Calculated properties

Ta3Nb2V2N7 [P3m1], Sn substituting for Nb (site 1 of 2), 25% Sn / PBEsol+DMFT / largest lasting moment of a d shell in the paramagnet: 0.303 μB / largest instantaneous moment of a d shell: 1.690 μB